With GAM, we obtain for tetragonal Nb8Re intermetallic [I4/mmm] (at 16 GPa) a mean density of states in a window of roughly ±0.2 eV centred on EF of 1.061 states/eV per atom.
With HSE06, we obtain for monoclinic TiPbP2O8 [C2/m] (on the lattice of CaTiP2O8) a calculated direct band gap of 3.858 eV.
Calculations on orthorhombic Au6ZnGa intermetallic [Cmmm] with r2SCAN yield a mean density of states in a window of roughly ±0.2 eV centred on EF of 0.277 states/eV per atom.
Calculations on tetragonal Sc2PtAl4Pb2 intermetallic [I4/mmm] with PBEsol yield an atomic volume of 20 Å^3/atom.
With RPA@r2SCAN, we obtain for cubic antiperovskite SnCa3O (remark: doubtful: it includes the strain energy of another functional's geometry) a formation energy of -1.7 eV atom⁻¹.
Calculations on monoclinic tantalum platinum telluride TaPtTe4 [P2/m] with PBEsol (remark: doubtful: it includes the strain energy of another functional's geometry) yield a formation energy of -0.2 eV atom⁻¹.
Calculations on a two-dimensional (2D) nanosheet of TiSnS2Se2 with LDA yield a vacuum work function of 6.0 eV.
Calculations on N-Nb2O5 [C2/m] (-1.5% biaxial strain in the (100) plane) with r2SCAN+rVV10 yield a calculated energy band gap of 2.3 eV. In experiments on unstrained Nb2O5 (phase not stated), the band gap is 3.4 eV (approximate).
Calculations on monoclinic lanthanum oxide LaO2 [C2/m] with RPA@r2SCAN yield a formation energy of -3.1 eV atom⁻¹.
Calculations on orthorhombic strontium gold tin selenide SrAu2SnSe4 [I222] with r2SCAN yield a lattice parameter a of 6.814 Å, a lattice constant b of 7.924 Å, a unit-cell edge length c of 8.524 Å, a theoretical density of 6.611 g/cm^3, a mean nearest-neighbor separation of 2.550 Å and a minimum first-shell distance around Sr of 3.188 Å.
With r2SCAN, we obtain for trigonal rubidium iron gallium fluoride RbFeGaF6 [P312] (+2.4% shear strain between [0001] and [1-100]) a magnetic moment of 0.4 Bohr magnetons per atom.
Calculations on HP1-SiS2 [P21/c] with r2SCAN+D3(BJ) yield a calculated energy band gap of 3.4 eV.
With PBEsol, we obtain for cubic ZnAg intermetallic [Fd-3m] a mean density of states in a window of roughly ±0.2 eV centred on EF of 0.274 states/eV per atom.
Calculations on cubic bismuth nickel oxide BiNiO3 [Pm-3m] with SevenNet-l3i5 (machine-learned potential) yield a compression modulus of 176 GPa.
With evGW0@r2SCAN, we obtain for monoclinic Zn5SeTe4 [Cm] (+3% uniaxial strain along [001]) a calculated direct band gap of 2.256 eV.
With PBEsol, we obtain for TiNb15 [Pm-3m] (+0.8% biaxial strain in the (110) plane) a mean density of states in a window of roughly ±0.4 eV centred on EF of 1.428 states/eV per atom, a strain energy Es of 0.619 meV/atom and an average in-plane stress (tensile positive) of 0.858 GPa.